crystal  space group  system  theory  remark  result
reaction AlH(CH3)2* → AlH(CH3)* + CH3* on Al-terminated γ-TiAl(110) precovered with 4.4 N(CH3)2 per nm²  -  A = 1.37 nm²  optB88-vdW//rev-vdW-DF2  the same calculation in rev-vdW-DF2 missed its lab check on clean surfaces' barriers; the layer rearranges into a higher form than its reference, and a lower one may exist; only an estimate, as no saddle converged; further bonds break past the saddle  reverse activation energy relative to the separately adsorbed products 1.52 eV; transition-state level on the energy profile, with the gas-phase reactant as zero -0.15 eV
the reaction CH2C(CH2)NCHCH* → CH2C(CH2)N* + C2H2* on Ni/Si-terminated NiSi(010) (axes b < a < c)  -  -  RPBE//rev-vdW-DF2  -  activation barrier relative to the adsorbed reactant 0.85 eV
alpha-cristobalite SiO2 (101) surface carrying 4.9 × 10¹⁴ single silanols/cm²  -  band of the bend of OH bonded to Hf and Si (one mode per cell) at the reacting site before the step O-HfBr3* + H → O-HfBr2* + HBr (earlier: HfBr4 binds at O-H and loses Br as HBr), simulation cell of 1.6 nm²  r2SCAN+rVV10  not checked against measurements  IR intensity per cell from the dynamic dipole normal to the surface 120 km/mol
amorphous In-Zn-O with In:Zn = 1:1  -  O atom (bonded to 2 In and 2 Zn; 2.50 Å from the defect) at an O vacancy holding two H (charge 0; as two H on metals; the missing O was bonded to 3 In and 1 Zn; nearest metals Zn at 1.9 Å, In at 2.1 Å, In at 2.2 Å, In at 2.8 Å and In at 3.0 Å)  LAK on r2SCAN geometries  such values missed their lab check; a learned potential made the glass; the sign means little, as η is near 1  nuclear quadrupole coupling constant C_Q of ¹⁷O 1.99 MHz
theta-Al2O3  -  pair made of N at the O position and H at an interstitial site, defect charge 0, O site with coordination number 3, local symmetry Cs  PBEsol at r2SCAN's lattice  -  hydrogen–nitrogen bond distance in the defect center 1.025 Å; d(H···O) from the defect H to the closest acceptor it faces 2.184 Å
(111) face of bare iridium  -  ordered monolayer of the alcohol C18H38O (R-OH → RO* + ½ H2, R = octadecyl), 5.24 molecules/nm², 1 per cell  rev-vdW-DF2  this kind of calculation missed its lab check; such tilts were far too large  inclination of the molecular tails to the surface normal 2 °
ZrO2:Y,Gd (antipolar Pbca, Y = 3.12% of cations, Gd = 3.12% of cations, compensating V_O = 1.56% of O sites)  -  fully relaxed, single Zr30YGdO63 SQS  r2SCAN+rVV10  -  effective coordination of O atoms 3.4; mean bond length of oxygen atoms 2.150 Å
monoclinic HfO2  P21/c  Si on Hf's site next to W on Hf's site, charge +1, spin 1/2, about C1 symmetry, nucleus: Hf with 7 O at 2.04 to 2.25 Å, 3.42 Å from the atom with the most spin  DD-PBE0 on HSE06 geometries  -  atomic spin population (Voronoi partitioning) 0.006 electrons
gas-phase dissociative electron attachment e⁻ + La(NMe2)3 → La(NMe2)2 + NMe2⁻  -  -  r2SCAN-D4//ωB97X-D3(BJ)  not checked against measurements  thermochemical threshold at 0 K 2.75 eV
amorphous In-Ga-Zn oxide (In:Ga:Zn = 2:1:3)  -  Ga atom (bonded to 5 O; 2.67 Å from the defect) at interstitial H (charge -1; as a hydroxyl; nearest metals Zn at 2.5 Å, Ga at 2.7 Å, Zn at 2.7 Å, In at 2.9 Å and In at 2.9 Å)  DFT-r2SCAN  not checked against measurements; a learned potential made the glass; it may ionize in a larger cell; metals trap two of the electrons, and in HSE06 such forms are almost never as stable as charge +1; includes a lasting rearrangement of the glass; without the cell's charged background, about 0.2 eV higher per unit of positive charge; with the core hole its sign may differ  initial-state Ga 1s core-level shift (CLS) from the mean Ga binding energy in the defect-free film 0.05 eV; initial-state Ga 1s core-level binding energy shift relative to the same atom in the defect-free structure -0.13 eV
am-Ga2O3  -  Ga atom (bonded to 5 O; 2.94 Å from the defect) at an O vacancy holding two H (charge 0; as two H on metals; the missing O was bonded to 3 Ga; nearest metals Ga at 1.9 Å, Ga at 2.2 Å, Ga at 2.6 Å, Ga at 2.7 Å and Ga at 2.9 Å)  DFT-r2SCAN  not checked against measurements; a learned potential made the glass; with the core hole its sign may differ  initial-state Ga 1s core-level shift (CLS) from the mean Ga binding energy in the defect-free film -0.05 eV; initial-state Ga 1s core-level binding energy shift relative to the same atom in the defect-free structure 0.06 eV
InGaZnO4 (R3m) with H on 1% of the O sites (4.9×10²⁰ cm⁻³)  -  crystal with Ga and Zn in separate layers, periodic array of neutral dopants, site beside 1 Ga and 3 Zn, at the undoped r2SCAN lattice, no spin-orbit coupling  LAK on r2SCAN geometries  not checked against measurements  rigid-band EF − E_CBM of the pure host at equal electron concentration 0.762 eV; N(EF) of the undoped host with rigid bands filled to the same electron concentration 1.2e+21 per eV per cm³
the aqueous reaction HOCl + H16Si10 (SMILES [SiH2]1[SiH]2[SiH2][SiH]3[SiH2][SiH]1[SiH2][SiH]([SiH2]2)[SiH2]3) → HCl + H16OSi10 (SMILES O1[SiH2][SiH]2[SiH2][SiH]3[SiH2][SiH]1[SiH2][SiH]([SiH2]2)[SiH2]3)  -  undissociated molecules at 1 mol/L in pure water, no explicit solvent  ωB97M-V/C-PCM//B3LYP-D4  checked against only a few measurements  Gibbs free energy of reaction at 25 °C -383.5 kJ/mol
rhenium in place of an tantalum atom in amorphous Ta39Al14N47  -  site-averaged  PBEsol on r2SCAN geometries  not checked against measurements; a learned potential made the glass; some hops don't start from their lowest state; sites were chosen for an easy hop of the host's atom  binding energy to a neighboring Ta vacancy (positive = attractive) -0.24 eV; activation barrier for a jump into an adjacent vacant Ta site 1.21 eV; ΔQ relative to Ta self-diffusion (ΔEm − Eb, vacancy mechanism, Eb > 0 for attraction) -0.07 eV
amorphous HfO2 film with TaN(001) top and bottom electrodes and 4.8 × 10¹⁴ cm⁻² of extra oxygen  -  Ta atom (bonded to 5 N at 2.21 to 2.26 Å and 1 Ta at 2.87 Å; 3.0 Å from the defect's centre; 2.1 Å into the electrode from the electrode's outer plane) at O on N's site (0.9 Å outside the electrode's outer plane) in a stack  LAK ΔSCF on r2SCAN geometries  atoms' shifts narrowly missed their lab check; one small model of the interface; the stack has a lower, rebuilt form  Ta 4f core-level shift (CLS) referenced to the same atom in the defect-free cell -0.22 eV
AlN(10-10), with one NH2 on each top Al and one H on each top N  -  band of the bend of NH bonded to three Al (the 4th highest in wavenumber of 4 such; 2 modes per cell) at the reacting site before the step N-H* + N-Hf(NH2)3* → (N)2Hf(NH2)2* + NH3 (earlier: HfCl4 binds at N-H and loses Cl as HCl, then NH3 replaces the grafted group's Cl with NH2, releasing HCl (three times)), 0.9 nm² cell  DFT-PBEsol  not checked against measurements; another conformer than in r2SCAN+rVV10; rough, from few k-points  infrared band strength per cell, summed over the two in-plane axes 320 km/mol
single adatom of Co on Mo(110) with one quarter of its top-layer sites taken by Zr  -  -  transition-state theory on RPBE with r2SCAN+rVV10's prefactor  not checked against measurements; functionals disagree on its spin; the added element's arrangement is assumed  surface-diffusion hop rate per path, lowest-barrier direction, 25 °C 9.3e-06 s⁻¹; surface-diffusion hop rate per path, lowest-barrier direction, 100 °C 0.032 s⁻¹; surface-diffusion hop rate per path, lowest-barrier direction, 250 °C 350 s⁻¹; surface-diffusion hop rate per path, lowest-barrier direction, 400 °C 61000 s⁻¹
P-4m2 phase of InAlP2 in which cadmium substitutes for 12.5% of the indium atoms (1.4×10²¹ dopants per cm³)  -  ordered alloy, neutral dopants in a periodic supercell, undoped r2SCAN lattice parameters, without SOC  DFT-r2SCAN  not checked against measurements  hole–dopant scattering potential (rms matrix element × cell volume) for states 0.78 Å⁻¹ apart and 0.21 eV from the band edge 77 eV Å³
transition state in the aqueous oxidation of the Si-H bond of Si(CH3)3-H (a cluster model of hydrogen-rich SiC or SiCO) by H2O2  -  3 further explicit waters, etchant at 1 mol/L, one-step oxidation; at this point: Si-O forms, H-O forms, Si-H breaks, O-O breaks and 4 H transfers  B3LYP-D4/C-PCM  -  Si–H distance to the leaving group 1.611 Å; modulus of the imaginary frequency ωi 831 cm-1; length of the forming Si–O bond 2.923 Å; bond angle between the attacking and departing groups 9 °
reactant complex of the gas-phase reaction MoCp2 + Si(OH)(NH2)3 → MoH(OSi(NH2)3)Cp2  -  triplet; second reactant: a molecular model of a silanol on nitride; surface modeled: silicon nitride  PBE0-D3(BJ)//ωB97X-D3(BJ)  not checked against measurements  relative enthalpy ΔH at 298 K (isolated reactants taken as zero) -32.1 kJ/mol
[Ba(C2HO4)(H2O)7]⁺(aq)  -  tricapped trigonal prismatic, singlet, ligand bound by 2 carboxyl O, protonated at carboxyl O; ligand, in any protonation state: oxalate  ωB97M-V/SMD//B3LYP-D4 with no outer waters  -  intrinsic atomic orbital partial charge on barium 1.81 e; q_IAO(oxalate) -0.94 e; mean IAO partial charge on the H₂O ligands 0.02 e; IAO charge on the most positive H 0.432 e
free-standing (010) slab of polar orthorhombic (Pca21) Hf0.5Zr0.5O2 with 6 cation layers  -  polarization along the c axis, alternating Hf/Zr layers, coverage of 2 H2O per 27 Å² on each surface  one-shot HSE06 on r2SCAN+rVV10 orbitals and geometries  not checked against measurements; the bare film is only metastable; sensitive to the arrangement of H  ionization energy shift with respect to the bare film (referenced to the bulk band edge, average of both faces) -0.51 eV
m-ZrO2  -  O self-interstitial, overall spin moment 1 μB when the defect charge is -1, 0 μB when it is -2  HISS  one charge is never the lowest (negative U); such values missed their lab check  emission linewidth at 0 K for electron capture by the -1 charge state 0.69 eV
bare Cu2O (111) substrate  -  Si atom (bonded to N and 3 C) of intact adsorbed SiMe3(NMe2), adsorbed at a surface density of 0.81 × 10¹⁴ per cm²  HSE06 ΔSCF on r2SCAN+rVV10 geometries  not checked against measurements; another termination may be more stable; the surface is metastable, as it has a lower form  EB(Si 2p3/2) − EB(Si 2p3/2, Si bonded to N and 3 C in SiMe3(NMe2) gas) 0.49 eV